{"formula": "triclinic CaMg₃Bi₂N₆", "sg": "P1", "xc": "DFT-LDA", "remark": "doubtful: it includes the strain energy of another functional's geometry", "formation energy from the elements [eV/atom]": -0.52}
{"formula": "CaMgAsI", "sg": "R-3m", "xc": "r2SCAN+D3(BJ)", "me* [mₑ]": 0.44}
{"formula": "orthorhombic ordered Ga₀.₂₅Al₀.₇₅As₀.₇₅Sb₀.₂₅", "sg": "Pmm2", "xc": "mBJ", "directional harmonic mean hole mass ⟨1/mh*⟩⁻¹ [mₑ]": 0.266}
{"formula": "orthorhombic TiV₃C₄", "sg": "Pmm2", "xc": "AM05", "calculated bandgap [eV]": 0.00}